orthorhombic Hf2Ta6MoSn3(021) slab in Cccm
functional: r2SCAN meta-GGA
surface energy: 1.88 J/m2

Ba2HfTaO6 in Fm-3m
functional: r²SCAN+rVV10
spin polarisation of the current, negative for the minority spin: 0.00 %
root-mean-square Fermi velocity: 5.76 10⁵ m/s
lowest plasma frequency of any direction: 3.62 eV
resistivity times mean free path: 21.6 10⁻¹⁶ Ω m²
resistivity times mean free path, along the best axis: 21.6 10⁻¹⁶ Ω m²
resistivity times mean free path, along the worst axis: 21.6 10⁻¹⁶ Ω m²